{"compound": "adsorbate-free Cu(111)", "system": "surface Cu atom (bonded to 9 Cu, and to Ta of the adsorbate; 0.1 Å below the adsorbate-free surface's top heavy atom) beside the adsorbed product of the step TaCl5 → TaCl4* + Cl*, coverage 1.14 per nm²", "method": "r2SCAN+rVV10", "remark": "the product may have lower forms", "smallest bonded Cu–Cu distance [Å]": 2.43, "longest Cu–Cu bond [Å]": 2.57, "distance from surface Cu to the bonded Ta atom of the adsorbate [Å]": 2.41}